First-principles data

the reaction NH3* + O* → NH2* + OH* on Rh(111) precovered with 9.9 O per nm², 1.01 nm² cell; r2SCAN+rVV10//rev-vdW-DF2 (remark: the same calculation in rev-vdW-DF2 missed its lab check on clean surfaces' barriers; the layer rearranges into a higher form than its reference, and a lower one may exist; the search may have missed a lower arrangement of the layer; the slab's lower magnetic state isn't used); energy barrier measured from the isolated adsorbed reactants: 1.57 eV
the reaction MoHCp(CO)3* + H* → MoCp(CO)3* + H2* on Mo(110) precovered with 11.4 H per nm², 1.75 nm² cell; r2SCAN+rVV10//rev-vdW-DF2 (remark: the same calculation in rev-vdW-DF2 missed its lab check on clean surfaces' barriers; it may split as it lands; the barrier may be far too high, as the path may not begin at the reactant's lowest pose; only an estimate, as no saddle converged); energy barrier measured from the isolated adsorbed reactants: 0.90 eV
reaction Hf(N(CH3)2)2(NH2)(Cp)* + H* → Hf(N(CH3)2)(NH2)(Cp)* + HN(CH3)2* on Hf/N-terminated HfN(100); RPBE//rev-vdW-DF2 (remark: a much lower path may exist); energy barrier measured from the isolated adsorbed reactants: 2.03 eV
reaction Ir(cod)* + O* → Ir* + cyclo[CH(O)CH₂CH₂CHCHCH₂CH₂CH]* on Ir(100), cod: 1,5-cyclooctadiene; RPBE//rev-vdW-DF2 (remark: only an estimate, as no saddle converged); energy barrier measured from the isolated adsorbed reactants: 2.82 eV
the reaction Zr(CH3)I3* + H* → ZrI3* + CH4* on Al-terminated D023-ZrAl3(110); r2SCAN+rVV10//rev-vdW-DF2 (remark: the same calculation in rev-vdW-DF2 missed its lab check); energy barrier measured from the isolated adsorbed reactants: 0.95 eV
H₂* + I* ⟶ HI* + H* over the Si termination of HfSi(210) (axes b < c < a); RPBE//rev-vdW-DF2; energy barrier measured from the isolated adsorbed reactants: 1.54 eV
Langmuir–Hinshelwood step RuCl* + H* → Ru* + HCl* on the Al/Ru-terminated (110) face of RuAl; r2SCAN+rVV10//rev-vdW-DF2 (remark: the same calculation in rev-vdW-DF2 missed its lab check; the path's real top is probably higher; probably too high; only an estimate, as no saddle converged; the slab's lower magnetic state isn't used); energy barrier measured from the isolated adsorbed reactants: 2.51 eV
reaction Ru(MeCp)2* + O* → Ru(MeCp)* + cyclo[C(CH3)(O)CHCHCHCH]* on Ru(0001) precovered with 7.5 O per nm², slab cell with a surface area of 1.59 nm²; r2SCAN+rVV10//rev-vdW-DF2 (remark: the same calculation in rev-vdW-DF2 missed its lab check on clean surfaces' barriers; only an estimate, as no saddle converged); energy barrier measured from the isolated adsorbed reactants: 2.32 eV
reaction H₂O* + I* → HI* + OH* on Al-terminated Ni₂Al₃(10-11); RPBE//rev-vdW-DF2 (remark: a lower minimum lies just before the saddle); energy barrier measured from the isolated adsorbed reactants: 0.88 eV
the reaction Sc(Me-amd)2* + H* → Sc(Me-amd)* + HMe-amd* on Sc/Si-terminated ScSi(010) (axes c < a < b), HMe-amd: N,N'-dimethylacetamidine, Me-amd: N,N'-dimethylacetamidinate; r2SCAN+rVV10//rev-vdW-DF2 (remark: the same calculation in rev-vdW-DF2 missed its lab check; the saddle is only one stage's, and another may be higher; DFT didn't follow the whole path); energy barrier measured from the isolated adsorbed reactants: 2.95 eV
surface step CH₃OH* + F* → CH₃O* + HF* on the (111) face of platinum; optB88-vdW//rev-vdW-DF2 (remark: the same calculation in rev-vdW-DF2 missed its lab check; a lower minimum lies just before the saddle; the top lies below the separated reactants or products); energy barrier measured from the isolated adsorbed reactants: 0.02 eV
surface reaction MoBr₄* + SiI₃* → MoBr₃* + SiBrI₃* on an Si-terminated (10-11) slab of hexagonal MoSi₂; RPBE//rev-vdW-DF2 (remark: the surface itself rearranges; an adsorbate has partly split; close to its periodic image, so may depend on the cell's size; the path's real top is probably higher; only an estimate, as no saddle converged; further bonds break past the saddle); energy barrier measured from the isolated adsorbed reactants: 0.80 eV
NH₂* + O* → NH* + OH* over Si/Ti-terminated C54-TiSi₂(131), axes labelled so that a < b < c; r2SCAN+rVV10//rev-vdW-DF2 (remark: the same calculation in rev-vdW-DF2 missed its lab check; a much lower path may exist); energy barrier measured from the isolated adsorbed reactants: 1.63 eV
reaction ZrF4* + Si* → ZrF3* + SiF* on Si-terminated ZrSi2(021) (axes c < a < b); RPBE//rev-vdW-DF2 (remark: the saddle is only one stage's, and another may be higher; DFT didn't follow the whole path); energy barrier measured from the isolated adsorbed reactants: 0.35 eV
reaction NH₃* + F* → NH₂* + HF* on Si-terminated Mo₅Si₃(110); optB88-vdW//rev-vdW-DF2 (remark: the same calculation in rev-vdW-DF2 missed its lab check; a lower minimum lies just before the saddle); energy barrier measured from the isolated adsorbed reactants: 1.20 eV
reaction dmap* + HI* → Hdmap* + I* on Cu(111), Hdmap: 1-dimethylamino-2-propanol, dmap: 1-dimethylamino-2-propoxide; r2SCAN+rVV10//rev-vdW-DF2 (remark: the same calculation in rev-vdW-DF2 missed its lab check; a lower path, on which other bonds change too, may exist); energy barrier measured from the isolated adsorbed reactants: 0.47 eV
reaction RuF5* + Si* → RuF4* + SiF* on Ru/Si-terminated CsCl-type RuSi(110) precovered with 14.4 Si per nm², slab cell with a surface area of 0.97 nm²; r2SCAN+rVV10//rev-vdW-DF2 (remark: the same calculation in rev-vdW-DF2 missed its lab check on clean surfaces' barriers; an adsorbed state may be short-lived; it may split as it lands; the surface itself rearranges; the barrier may be far too high, as the path may not begin at the reactant's lowest pose; the path may rise further; only an estimate, as no saddle converged); energy barrier measured from the isolated adsorbed reactants: 1.27 eV
the reaction Ti(N(CH3)2)2(NH)Cl2* + H* → Ti(N(CH3)2)2(NH)Cl* + HCl* on N/Ti-terminated TiN(100); r2SCAN+rVV10//rev-vdW-DF2 (remark: the same calculation in rev-vdW-DF2 missed its lab check; the path's real top is probably higher; only an estimate, as no saddle converged; a reactant or product has no intact minimum); energy barrier measured from the isolated adsorbed reactants: 2.41 eV
reaction Co(tmeda)Cl2* + Si* → Co(tmeda)Cl* + SiCl* on Si-terminated CoSi2(111), tmeda: tetramethylethylenediamine; rev-vdW-DF2 (remark: this method missed its lab check; the barrier may be too low, as DFT didn't follow the whole path; a lower minimum lies just before the saddle; the top lies below the separated reactants or products); energy barrier measured from the isolated adsorbed reactants: -0.15 eV
reaction Si2H6* + Cl* → SiH3SiH2* + HCl* on Ni-terminated δ-Ni2Si(100) (axes b < a < c) precovered with 5.7 Cl per nm², slab cell with a surface area of 1.05 nm²; optB88-vdW//rev-vdW-DF2 (remark: the same calculation in rev-vdW-DF2 missed its lab check on clean surfaces' barriers; the layer rearranges into a higher form than its reference, and a lower one may exist; it may split as it lands); energy barrier measured from the isolated adsorbed reactants: 1.49 eV
surface reaction H₂O(ads) + I(ads) → HI(ads) + OH(ads) on Si/Ti-terminated Ti₅Si₃(0001); optB88-vdW//rev-vdW-DF2 (remark: the same calculation in rev-vdW-DF2 missed its lab check; the program warned about an electronic state; only an estimate, as no saddle converged); energy barrier measured from the isolated adsorbed reactants: 1.39 eV
the reaction SiH4* + Cl* → SiH3* + HCl* on Si-terminated MnP-type RhSi(011) (axes b < a < c) precovered with 8.8 Cl per nm², 1.58 nm² cell; r2SCAN+rVV10//rev-vdW-DF2 (remark: the same calculation in rev-vdW-DF2 missed its lab check on clean surfaces' barriers; DFT didn't follow the whole path); energy barrier measured from the isolated adsorbed reactants: 0.87 eV; activation energy of the reverse reaction from the separately adsorbed products: 1.47 eV